When ScOF [#29] is calculated with r2SCAN, the rigidity modulus is 65 GPa and the Young's modulus is 169 GPa.
We ran r2SCAN on OsN2 [Pnnm] and found that its rigidity modulus is 242 GPa and its Young's modulus is 601 GPa.